formula, symmetry, method, remark, calculated E_gap [eV]
B4As3S4, P-3, G0W0 with spin-orbit coupling, -, 1.89
BrCd₈Cu₁₆MoSe₇Sn₇Te₂₄, "Cm, #8", hybrid DFT (HSE06), -, 0.44
CaNdAlO4, Pnma, DFT (r2SCAN), 4f levels left out, 4.34
MnZr3Se7, P-3, hybrid DFT (HSE06), -, 1.17